Simulation summary

r²SCAN+rVV10 predicts that a surface Si atom (bonded to 4 Ni and Si, and to O of the adsorbate; level with the adsorbate-free surface's top heavy atom) beside intact adsorbed MeOH on bare NiSi(010), in the setting Pnma, whose b is the shortest axis (coverage 0.89 per nm²) (remark: the thin slab distorts; the surface is metastable, as it has a lower form) has a smallest bonded Si–Ni distance of 2.23 Å, a length of the longest silicon–nickel bond of 2.42 Å, an internuclear distance of the silicon-silicon bond of 2.45 Å and a Si–O(ads) bond length of 1.86 Å.